First-principles data

Ti4WC5 (C2/m) by r2SCAN → bulk modulus 290 GPa
κ-phase CoW₄Hf₉, (11-20) slab, spin-restricted by r2SCAN → surface energy 2.41 J/m²
orthorhombic La₃CS₂ (Fddd), (102) slab by r2SCAN → work function 2.07 eV
triclinic SrMgMnP₂O₈ (P-1), (01-1) slab by r2SCAN+U → ionization energy 6.17 eV